DFT-r2SCAN predicts that Mg3Si2As4 (C2/c) has a second-order elastic constant C44 of 41.7 GPa, a second-order elastic constant C55 of 43.7 GPa, a second-order elastic constant C66 of 17.4 GPa, a second-order elastic constant C15 of 6.8 GPa, a second-order elastic constant C25 of -3.8 GPa and a second-order elastic constant C35 of -2.6 GPa.

DFT-r2SCAN gives the yttrium iron nickel boride Y2Fe5Ni3B2 (P6mm, hexagonal) a second-order elastic constant C11 of 257 GPa, a second-order elastic constant C12 of 80.0 GPa, a second-order elastic constant C13 of 95.7 GPa, a second-order elastic constant C33 of 318 GPa and a second-order elastic constant C44 of 79.3 GPa.

DFT-r2SCAN predicts that Ba4Ni3C5 (C2/m) has a second-order elastic constant C11 of 94.9 GPa, a second-order elastic constant C12 of 32.6 GPa, a second-order elastic constant C13 of 66.3 GPa, a second-order elastic constant C22 of 94.2 GPa, a second-order elastic constant C23 of 34.2 GPa and a second-order elastic constant C33 of 81.2 GPa.

r²SCAN+rVV10 predicts that ordered AgTe0.5S0.5 (Cmc2_1, orthorhombic) has a second-order elastic constant C44 of 27.7 GPa, a second-order elastic constant C55 of 2.2 GPa and a second-order elastic constant C66 of 2.9 GPa.

r²SCAN+U predicts that Co3Mn3Sn2O16 (Cm) has a second-order elastic constant C46 of 0.8 GPa.

r²SCAN+U predicts that SrCo(SeO4)2 (R-3) has a second-order elastic constant C11 of 121 GPa, a second-order elastic constant C12 of 48.8 GPa, a second-order elastic constant C13 of 37.3 GPa, a second-order elastic constant C33 of 75.1 GPa, a second-order elastic constant C44 of 36.7 GPa and a second-order elastic constant C14 of 11.2 GPa.

DFT-r2SCAN predicts that the Ba-Mg-Ag compound BaMg2Ag3 (Cmcm, orthorhombic) has a second-order elastic constant C44 of 19.9 GPa, a second-order elastic constant C55 of 13.6 GPa and a second-order elastic constant C66 of 15.4 GPa.

r²SCAN+rVV10 gives C4H4N4O2Zn (P2_1/c, monoclinic) a second-order elastic constant C46 of 1.2 GPa.